Calculated properties

Q: What does PET-OMat-S (machine-learned potential) give for TiMo (P4/nmm)?
A: The volume is 16.3 Å³ per atom.

Q: What does r2SCAN give for RhAl₅ (P4/mmm)?
A: The C33 is 148.5 GPa, the C44 is 51.67 GPa, the isotropic Poisson ratio (VRH) is 0.312, the polycrystalline longitudinal sound velocity is 6.439 km/s, the isotropic aggregate VS is 3.365 km/s and the Debye temperature (elastic) is 452.6 K.

Task: estimate the vdW-DF-cx result for In2Sn (Fm-3m) (on the lattice of In2Ge) (remark: without LO-TO splitting).
Answer: ω_max(Γ) 140 1/cm

Q: What does PET-OMat-S (machine-learned potential) give for CaZnTeSO₈ (P3m1)?
A: The volume is 14.7 Å³ per atom.

Q: What does PBEsol give for SrMnPb (P4/nmm) (remark: not the ground state)?
A: The mean density of states in a window of roughly ±0.2 eV centred on EF is 0.830 states/eV per atom, the spin polarization ratio near the Fermi energy is -29.86 %, the shear modulus (VRH average) is 21.71 GPa, the E_Hill is 54.62 GPa, the C11 is 78.29 GPa and the C12 is 13.69 GPa.

Q: What does optB88-vdW give for Ba₂Cd₂AsSbF₂ (P4mm)?
A: The calculated band gap Eg is 0.67 eV.

Task: estimate the PBEsol result for VNbTaO₆ (P4₂nm) (remark: not the ground state).
Answer: mean density of states in a window of roughly ±0.4 eV centred on EF 0.423 states/eV per atom, spin polarization ratio near the Fermi energy 34.00 % and maximum atom-resolved spin moment 1.998 Bohr magnetons

Task: estimate the rev-vdW-DF2 result for HfTiS2Se2 (P-3m1) (+1% biaxial strain in the (0001) plane).
Answer: volume 22.0 Å³ per atom

Task: estimate the PET-OMat-S (machine-learned potential) result for Si₄GeSSe₉ (Cm) (remark: doubtful: it includes the strain energy of another functional's geometry).
Answer: heat of formation -0.28 eV per atom

Q: What does HSE06 give for B₅AlN₄P₂ (R3) (ε_biax = +0.5% in the (0001) plane)?
A: The strain perpendicular to the (0001) plane is -0.271 %.

Task: estimate the r2SCAN result for Ge₄Sn₂STe₅ (P3m1).
Answer: C13 18.91 GPa, C33 28.45 GPa, C44 25.68 GPa, isotropic Poisson ratio (VRH) 0.217, polycrystalline longitudinal sound velocity 3.190 km/s and isotropic aggregate VS 1.918 km/s

Q: What does EV93 give for La₆GeTe₃S₂ (C2/m) (under uniaxial strain of -1.2% in the [010] direction)?
A: The mean density of states in a window of roughly ±0.4 eV centred on EF is 0.501 states/eV per atom.